DFT results

crystal, space group, case, functional, remark, result
CsNa2Bi, R-3m, -, PET-MAD-S 1.6 (machine-learned potential), without LO-TO splitting, maximum zone-center phonon frequency (no LO-TO splitting) 165 cm^-1
LiCuSe, P-6m2, -, HSE06, -, ΔH_f -0.7 eV atom⁻¹
Cu2Ga2Se2TeS, C2, -, LDA, -, longitudinal sound velocity v_l (polycrystalline) 4.608 km/s; transverse elastic wave velocity in the polycrystal 2.436 km/s; θ_D^el 291.8 K
Ti3Mg5, Pmmm, -, HSE06, doubtful: it relaxed to a cell whose proportions differ from the given one's by over 8%; without LO-TO splitting, maximum zone-center phonon frequency (no LO-TO splitting) 310 cm^-1
Sc2ZrZn6, P6/mmm, -, HSE06, doubtful: it includes the strain energy of another functional's geometry, ΔH_f -0.3 eV atom⁻¹
InGa2P3, C2/m, -, GFN1-xTB (tight binding), -, average volume per atom 24 Å³/atom
BaPdCuAl, R3m, -, PBEsol, without LO-TO splitting, maximum zone-center phonon frequency (no LO-TO splitting) 294 cm^-1
NiAl2, Fm-3m, -, vdW-DF, -, ΔH_f -0.5 eV atom⁻¹
Co3ZnAl2, P4/mmm, -, PBEsol, -, lowest ω_opt(Γ) (< 0 if imaginary) 158.8 cm^-1
Ca2PbSe3, P-3m1, -, PBEsol, without LO-TO splitting, maximum zone-center phonon frequency (no LO-TO splitting) 245 cm^-1
RbCsNa2SeS, Imm2, -, PBEsol, without LO-TO splitting, maximum zone-center phonon frequency (no LO-TO splitting) 216 cm^-1
BaScAgS2Te, Cmcm, -, r2SCAN, -, effective mass of electrons 0.96 mₑ
K2ZrRuO6, Fm-3m, -, LDA, -, DOS within ~0.2 eV of E_F 0.487 states/eV per atom
MgTaCu4, F-43m, -, SevenNet-l3i5 (machine-learned potential), -, compression modulus 133 GPa
ZnHOF, R3m, starting from the R3m structure, SOGGA11, -, lowest ω_opt(Γ) (< 0 if imaginary) 149.3 cm^-1
NbO2At, Cmcm, -, LDA, -, DOS within ~0.2 eV of E_F 0.118 states/eV per atom
KAlSiO4, I-4, -, PBEsol+D3(BJ), -, calculated E_g 4.8 eV
Y2SnSe, R-3m, -, HSE06, doubtful: it includes the strain energy of another functional's geometry, ΔH_f -1.4 eV atom⁻¹
NaYIn2Cl6, R3, -, SevenNet-0 (machine-learned potential), -, compression modulus 17 GPa
HfZr2RuN4, I4/mmm, -, PBEsol, -, DOS within ~0.2 eV of E_F 0.362 states/eV per atom
WMoSi2, P21/m, -, HSE12s, -, DOS within ~0.2 eV of E_F 0.050 states/eV per atom
Zn3NF3, Pm-3m, -, TPSSh, -, calculated E_g (direct) 3.813 eV
Sc2InGaN4, P3m1, -0.8% uniaxial deformation along [0001], r2SCAN, -, lattice constant a 3.474 Å; c lattice constant 10.68 Å; theoretical density 4.916 g cm⁻³; mean distance to the closest neighbouring atom 2.054 Å; minimum distance from In to its nearest neighbors 2.130 Å; d_max from In to its first coordination shell 2.211 Å
Zr2PdZn3In2, P-4m2, -, PBEsol, -, DOS within ~0.2 eV of E_F 0.437 states/eV per atom; Hill-averaged shear modulus G_H 25.34 GPa; Young's modulus (Voigt–Reuss–Hill average) 70.73 GPa; elastic tensor component C11 163.1 GPa; elastic tensor component C12 70.70 GPa; elastic tensor component C13 103.7 GPa
Mg2Zn6S5Se3, P3m1, on the lattice of Cd2Zn6S5Se3, RS-DDH, -, calculated E_g (direct) 3.002 eV
La2CrMoO8, C2, -, vdW-DF2, -, maximum site-projected spin moment 1.513 μB
TiRh4Zn2Ga, P4/mmm, -, r2SCAN+D3(BJ), -, calculated E_g 0.0 eV
B2Al5As4Sb3, R3m, -, MACE-MPA-0 (machine-learned potential), -, lowest ω_opt(Γ) (< 0 if imaginary) 30.45 cm^-1
BaSeCl, Immm, -, M11-L, -, calculated E_g (direct) 2.093 eV
CsHg2InSe4, I222, -, r2SCAN+rVV10, -, ΔH_f -0.7 eV atom⁻¹
Au2InGaSe4, I-4, -, PBEsol+U, -, average volume per atom 26 Å³/atom
Cd3Hg3Se2Te4, Cm, +1.2% uniaxial deformation along [010], r2SCAN+rVV10, -, average volume per atom 33 Å³/atom